Crystal; Space group; Theory; Excess of the least direct gap over the band gap by DD-r2SCANH [eV]
sodium silver carbide (NaAgC2); P4/mmm, No. 123; DD-r2SCANH with spin-orbit coupling; 0.73
AlAsO3; R-3; DD-r2SCANH with spin-orbit coupling; 0.64
TlYTe2; R-3m; DD-r2SCANH with spin-orbit coupling; 0.78
Zn2P2Se6; R-3, No. 148; DD-r2SCANH with spin-orbit coupling; 0.18